Calculated properties

BiTlCl4 (space group C2/c) / r2SCAN+rVV10 / nearest neighbours (Bi–Cl) 2.61 Å / nearest neighbours (Tl–Cl) 3.16 Å
MgPb3Br8 (space group R-3m) / r2SCAN+rVV10 / nearest neighbours (Mg–Br) 2.72 Å / nearest neighbours (Pb–Br) 3.00 Å
HgPd6Pu (space group P4/mmm) / DFT-r2SCAN / nearest neighbours (Pd–Pd) 2.86 Å / nearest neighbours (Pu–Pd) 2.86 Å / nearest neighbours (Pd–Hg) 2.88 Å
Al2ScY (space group P4/mmm) / DFT-r2SCAN / nearest neighbours (Sc–Al) 2.93 Å / nearest neighbours (Y–Al) 3.12 Å